First-principles data

| Crystal | Space group | System | Theory | Remark | net magnetic moment of the vacancy supercell relative to the pristine supercell [Bohr magnetons] |
|---|---|---|---|---|---|
| PrCoC2 | Cc | neutral C vacancy | r²SCAN | 4f moments left out | 0.58 |